First-principles data

According to r²SCAN linear response, mean field, tetragonal CsMo$_{2}$F$_{7}$ (P4/mmm, #123) has a Néel temperature in the mean-field approximation (linear response) of 437 K.

At the r2SCAN level, tetragonal RbWF$_{4}$ (P4/mbm, #127) shows a ΔH$_{f}$ of -2.50 eV atom⁻¹.

According to r2SCAN, Be3PN (Imma) has a density of 2.64 g/cm^3, an energy above the lowest-energy combination of other phases of 359 meV atom⁻¹ and a cohesive energy of 4.33 eV atom⁻¹.

At the r2SCAN level, TbCo12B6 (R-3m, #166) shows a ΔH$_{f}$ of -0.25 eV atom⁻¹.

At the r2SCAN level, hexagonal ScIr$_{3}$B$_{2}$ (P6/mmm, #191) (remark: the magnetic order is undecided) shows a net magnetization of 0.00 μB per atom.

At the r²SCAN+rVV10 level, rhombohedral Li$_{11}$Bi$_{2}$I$_{5}$ (R3m, #160) shows a density of 3.73 g/cm^3, an energy above the lowest-energy combination of other phases of 39 meV atom⁻¹ and a cohesive energy of 2.67 eV atom⁻¹.

At the r2SCAN level, hexagonal Ti$_{4}$AlSnC$_{2}$ (P-6m2, #187) shows a density of 5.22 g/cm^3, a cohesive energy of 5.89 eV atom⁻¹ and an electronic DOS g(E$_{F}$) of 0.35 per eV per atom.

According to r2SCAN, orthorhombic InI (Cmcm, #63) has an ion-clamped dielectric constant (r²SCAN) of 8.20. Measurements on it find an electronic permittivity of 7.7.

At the r²SCAN+rVV10 level, Cs2NaAcI6 (Pmc21) shows a volume of 45.6 Å³ per atom.

According to r2SCAN, triclinic Cs$_{2}$Zn$_{3}$Nb$_{2}$S$_{9}$ (P1, #1) has a volume of 29.3 Å³ per atom.

According to r²SCAN+rVV10, HgMoTe (P63/mmc) has a net magnetization of 0.00 μB per atom.

At the PBE level, monoclinic Li$_{2}$V$_{5}$F$_{12}$ (P2, #3) shows a computed band gap of 1.26 eV.